Computed values

The (010) surface plane of Ge2BiSbTe5 in Cm, no. 8 (film 12.3 angstroms in thickness) was studied in PBEsol, where its valence band maximum below the vacuum level equals 4.75 eV.
Within HSE06, the (0001) surface of hexagonal-diamond Ge in P63/mmc (16.7 Å film, hydrogen-capped) is found to have a valence band maximum below the vacuum level of 4.58 eV.